Calculated properties

With r2SCAN meta-GGA, we obtain for V_Rh–V_Al complex in RhAl (Pm-3m, no. 221) (remark: this method missed its lab check on diffusion in compounds) an E_mig of 2.08 eV, an activation energy for diffusion (formation + migration), stoichiometric crystal at 300 °C of 3.98 eV and a migration barrier relative to the lowest metastable state along the path of 1.90 eV. With DD-r²SCAN, we obtain for a Cr-for-Ga substitution in beta-Ga2O3 (C2/m, no. 12) (on Ga bonded to 4 O at 1.84 Å on average, magnetization 0 μB per cell at charge +3 and 1 μB per cell at charge +2) an E(3+/2+) - E_VBM of 0.69 eV and an E_CBM - E(3+/2+) of 4.85 eV. Calculations on a Ga atom (bonded to 4 O; 3.88 Å from the defect) at an O vacancy holding one H (charge -1; as H on metal; the missing O was bonded to 2 In and 1 Zn; nearest metals In at 2.0 Å, In at 2.1 Å, Zn at 2.7 Å, Zn at 3.5 Å and In at 3.6 Å) in InGaZnO4 (amorphous, low density, 5.53 g/cm³) with LAK on r²SCAN geometries (remark: such values missed their lab check; a learned potential made the glass; it may ionize in a larger cell; metals trap two of the electrons, and in HSE06 such forms are almost never as stable as charge +1) yield a NQCC C_Q for Ga-71 of 19.1 MHz. With r²SCAN molecular dynamics, we obtain for the recoil ejection of O from the surface of amorphous SiO2 with 4.1 Si-CH3 per nm² (10.5 eV primary knock-on atom O, 1.86 Å deeper than the outermost atom, 2 O–Si bonds to the slab, directed along the normal toward vacuum, 1.45 nm² cell, 0 K, one simulation) (remark: a learned potential made the glass) a pull-back force on O at 4.95 fs of 6.85 eV/Å, a pull-back force on O at 11.02 fs of 7.03 eV/Å, a pull-back force on O at 19.48 fs of 3.82 eV/Å, a pull-back force on O at 31.48 fs of 1.21 eV/Å, a pull-back force on O at 47.98 fs of 0.38 eV/Å and a pull-back force on O at 65.98 fs of 0.11 eV/Å. With HISS, we obtain for a substitutional Sn dopant neighboring a substitutional S dopant in Si (M_tot = 0 μ_B at q = +2, M_tot = 1 μ_B at q = +1) a ΔQ (+2/+1) of 0.64 amu^½ Å and a maximum atomic displacement between charge states +2 and +1 of 0.04 angstrom. Calculations on the dissociative attachment process e + SiHF2Cl → F⁻ + SiHFCl in the gas phase with r²SCAN-D4//ωB97X-D3(BJ) (remark: not checked against measurements) yield a thermochemical reaction threshold ΔE(0 K) of 3.37 eV. With PBEsol + Boltzmann transport with a constant relaxation time, we obtain for antiperovskite Ni3InN (r2SCAN lattice parameters and atomic positions) (remark: the same calculation in r2SCAN missed its lab check on Hall coefficients for a constant mean free path) a normal Hall coefficient at 295 K (low field, negative for n-type conduction) of 7.74 ×10⁻¹⁰ m³/C. Calculations on a single P_Si defect in the first atomic layer of Co/Si-terminated CoSi2(110) with rev-vdW-DF2 yield a height h of P above the top atoms of the bare surface of 0.03 angstrom, a P offset from the lattice site of 0.13 angstrom, a P–Co nearest-neighbour distance of 2.30 angstrom, a P–Si nearest-neighbour distance of 2.47 angstrom, an atoms-in-molecules (AIM) charge of phosphorus of -0.42 e and a largest atomic displacement in the host lattice of 0.09 angstrom. With PBEsol ΔSCF on r²SCAN+rVV10 geometries, we obtain for a surface O atom (bonded to 3 Al; accepting an H bond from O; 2.9 Å below the adsorbate-free surface's top heavy atom) beside intact adsorbed WF6 on amorphous Al2O3 with 7.2 OH groups/nm² (areal coverage of 0.90 per square nanometer) (remark: its lab check passed, but had no case like this; one small patch, and a learned potential made the glass; the surface is metastable, as it has a lower form; a bond of the surface opens) a binding energy E_b of the oxygen 1s level with respect to the vacuum level of the surface without adsorbates (calibrated to one measured line) of 536.06 eV and a ΔE_B(O 1s) relative to the substrate line of 0.02 eV. With RPBE//rev-vdW-DF2, we obtain for the reaction Al(N(CH3)2)* → Al* + N(CH3)2* on Mo(321) an energy barrier for the surface reaction from the adsorbed initial state of 0.49 eV. With transition-state theory on r²SCAN+rVV10, we obtain for the reaction [C4H9S]* + HfCp2Cl2 → Cl* + [C4H9S]Hf(C5H5)2Cl (HfCp2Cl2 = dichlorobis(cyclopentadienyl)hafnium) at a full inhibitor layer of butanethiol (bound by BuSH + OH* → C4H9S* + H2O; 3.3 per nm²), less one molecule per cell, on amorphous HfO2 with 6.7 OH/nm² (lateral cell area 1.19 nm², under 10 Pa of gas) (remark: not checked against measurements; from a constrained structure, not a true saddle; one patch of a glass that a learned potential made; the constraint may raise the top; the products lie above the transition state; with estimated vibrations) a log₁₀ of the Arrhenius prefactor for the surface reaction starting from the adsorbed state, in s⁻¹, at 250 °C of 13.4 and a log10[k(250 °C)/s⁻¹] for the adsorbed precursor state reacting of 4.4. Calculations on the aqueous cleavage of the Ti-N bond of Ti(OOH)(OH)2-NHTi(OH)3 (a cluster model of titanium nitride in peroxide) by H3PO4 (3 further explicit waters, etchant at 1 mol/L, a path on which the metal first binds the new group) with ωB97M-V/SMD//B3LYP-D4 (remark: this method missed its lab check; includes the metal's uptake of water; the metal may hold too few waters; forms with a further bridge, which can be much lower, were left out) yield an E_el(product complex) − E_el(separated reactants) of -154.4 kJ/mol. Calculations on the gas-phase dissociation InMeBr → InMe + Br with B2GP-PLYP-D3(BJ)//ωB97X-D3(BJ) (remark: not checked against measurements) yield a BDE(0 K) of 2.25 eV. With DLPNO-CCSD(T)/CBS//B3LYP-D4 plus ωB97M-V/SMD solvation, we obtain for the aqueous reaction Si(NH2)(OH)2-NH2 + HF + H3O⁺ (Si–N cleavage, silicon nitride cluster model) (1 M pre-complexed etchant, +3 explicit H2O, associative route) (remark: this method missed its lab check) a complexation free energy at 25 °C (reactant complex minus separated reactants) of -21.3 kJ/mol, a ΔG_TS1 relative to the sum of the isolated reactants (Si–O bond making, T = 25 °C) of -8.9 kJ/mol, a Gibbs free energy of the first intermediate (adduct) relative to the separated reactants at 25 °C of -35.9 kJ/mol, a G_rel of the 2nd TS (2 H transfers, T = 25 °C, zero at isolated reactants) of -23.2 kJ/mol, a free energy of intermediate 2 (an adduct) with respect to the isolated reactants at 25 °C of -92.9 kJ/mol and a G_rel of TS3 (forming Si···F bond, 3 H transfers, zero at separated reactants, 25 °C) of -45.0 kJ/mol. Calculations on Cu(100) with one in four surface atoms substituted by Si with RPBE (remark: the added element's arrangement is assumed) yield a WF of 4.36 eV. Calculations on interfacial Sn in the Cu(111)/Al2O3(0001) coincidence interface (alpha polymorph of Al2O3, Al-terminated) (substitutional solute on the Cu sublattice at 1.7 Å from the interfacial plane, 0.72 nm² per solute, 13:4 supercell matching, rotation 13.9°, in-plane strain in Al2O3 of -4.2% and -4.2%) with r2SCAN meta-GGA (remark: not checked against measurements; an idealized interface, with no sites tried inside the Al2O3; the cell's two interfaces act on each other across the thin layer) yield a segregation energy relative to a substitutional site in bulk Cu (negative = favorable segregation) of -0.27 eV.